Simulation summary

Q: What does DD-PBE0 give for cesium hexafluorobromate (R-3m) (+1.5% uniaxial strain along [0001])?
A: The calculated minimum direct energy gap is 7.751 eV.

Task: estimate the PBEsol+DMFT result for VTaMnGe (F-43m).
Answer: largest long-lived d-shell local moment in the paramagnetic state 1.294 Bohr magnetons, largest equal-time local magnetic moment of any d shell 2.390 Bohr magnetons and quasiparticle mass renormalisation 1.807

Q: What does r²SCAN give for rhombohedral Bi (R-3m) (+2% biaxial strain in the (10-10) plane, other dimensions held)?
A: The N(E) within ~0.2 eV of E_F is 0.082 states/eV per atom, the energy difference ΔE with respect to the unstrained lattice is 5.579 meV per atom and the average of the two in-plane principal stresses (tension taken as positive) is 1.191 GPa.

Task: estimate the SevenNet-0 (machine-learned potential) result for InAlS3 (Pm-3m).
Answer: longitudinal acoustic velocity (polycrystalline average) 4.651 km/s, isotropic aggregate V_S 1.551 km/s and θ_D from elastic constants 191.1 K

Q: What does HSE give for YbFCl (P4/nmm) (at 3 GPa) (remark: doubtful: two programs disagree under PBEsol)?
A: The mean atomic volume is 15.4 A^3/atom.

Q: What does r²SCAN+D3(BJ) give for CCl₃F₃Si (C2/m) (+0.8% uniaxial strain along [100])?
A: The average electron effective mass is 2.09 m0.

Q: What does HSE give for Lu₉ZnGa₂ (Cmmm)?
A: The enthalpy of formation is -0.27 eV per atom.

Q: What does GGA-PBEsol give for Zr3NbGa2C2 (P-6m2)?
A: The calculated electronic band gap is 0.00 eV.

Task: estimate the MACE-MPA-0 (machine-learned potential) result for BaBiS3 (Pm-3m).
Answer: mean atomic volume 29.5 A^3/atom

Q: What does HSE12s give for Ta₂Sn₂S₇Se (P3m1) (at 0.5 GPa)?
A: The calculated electronic band gap is 0.00 eV.

Q: What does GGA-PBEsol give for CdHfF₆ (R-3)?
A: The crystal density is 4.571 g/cc, the average nearest-neighbor distance ⟨d_NN⟩ is 2.016 Å, the lattice parameter a is 5.916 Å, the unit cell dimension c is 14.56 Å and the mean bond length between the Cd site and its 6 nearest neighbours is 2.216 Å.

Task: estimate the GGA-PBEsol result for MgGa₂SnO₆ (R3).
Answer: enthalpy of formation -2.07 eV per atom

Q: What does GGA-PBEsol give for FeCo2Rh (I-4m2)?
A: The orbital part of the moment on the most strongly magnetic element is 0.055 Bohr magnetons.

Q: What does v2-sregTM give for La₃Pt₂AuIn₃ (P-62m)?
A: The calculated electronic band gap is 0.00 eV.

Q: What does MACE-MPA-0 (machine-learned potential) give for Pt₅PdZn₄ (P4/mmm)?
A: The lowest zone-centre optic mode frequency (negative when imaginary) is 38.93 cm^-1.

Q: What does SevenNet-l3i5 (machine-learned potential) give for La4Ta2O11 (P-1)?
A: The lowest zone-centre optic mode frequency (negative when imaginary) is 42.01 cm^-1.